Within PBEsol, an Al2BP3(100) slab in Imm2 (9.0 Å thick layer) is found to have an electron affinity of 4.8 eV.
MoPd3 in R-3m was studied in r²SCAN+rVV10+SOC, where its density of states within about 0.2 eV of the Fermi level equals 0.985 states/eV per atom and its mean Fermi velocity equals 4.025 10⁵ m/s.